Calculated properties

DFT-PBEsol gives the Nb-W compound NbW4 (space group I4/mmm, no. 139) a resistivity times mean free path, ρλ (in the basal plane) of 11.01 10⁻¹⁶ Ω m², a resistivity times mean free path, ρλ (along c) of 13.03 10⁻¹⁶ Ω m², a Poisson's ratio (Hill average) of 0.297, a longitudinal speed of sound in a polycrystal of 5.252 km/s, a transverse speed of sound in a polycrystal of 2.821 km/s and an elastic Debye temperature of 372.1 K.
r²SCAN+D3(BJ) predicts that Hf4S5Te3 (space group Pm, no. 6) (uniaxial [100] strain of +0.8%) has a density of states within about 0.4 eV of the Fermi level of 0.118 states/eV per atom, an energy relative to the unstrained cell of 0.542 meV/atom and a uniaxial stress, positive in tension of 0.854 GPa.
GAM predicts that Cs3RbO4 (space group C2) (remark: doubtful: it includes the strain energy of another functional's geometry) has a formation energy of -0.79 eV per atom.
MS0 predicts that AlGaPSb (space group Pmm2, no. 25) has a hole mass (harmonic mean over directions) of 0.186 m_e.
DFT-PBEsol gives Al2B6N5P3 (space group P3m1) (-4.5% biaxial strain in the (0001) plane) a computed band gap of 0.00 eV.
DFT-PBEsol gives barium zinc hydride (Ba2ZnH6) (space group P-3m1, no. 164) (+2.4% (0001) biaxial strain, out-of-plane dimension fixed) an energy relative to the unstrained cell of 5.525 meV/atom and a mean in-plane stress, positive in tension of 2.747 GPa.
DFT-PBEsol gives BeSrAsH (space group P3m1, no. 156) an elastic Debye temperature of 444.0 K.
DFT-HSE06 predicts that the Nb-Ru-Cu compound NbRuCu (space group P63/mmc, no. 194) has a computed band gap of 0.00 eV.